Computed values

| Crystal | System | Theory | Remark | Log10 of the uptake rate on bare Ge over that on SiO2 (400 °C) |
|---|---|---|---|---|
| clean germanium (100) with p(2×2) buckled dimers versus amorphous SiO2 with OH groups at a density of 4.1 nm⁻² | initial uptake of SiH4 with no inhibitor, partial pressure of the precursor: 10 Pa | transition-state theory on HSE06-D3(BJ)//r2SCAN+rVV10 (no better than guessing on published processes) | r2SCAN+rVV10 missed its lab check on sticking probabilities; first steps on ideal surfaces, not a film's selectivity; one patch of a glass that a learned potential made; the slab has a lower form; this approach missed its lab check on selectivity | 8.2 |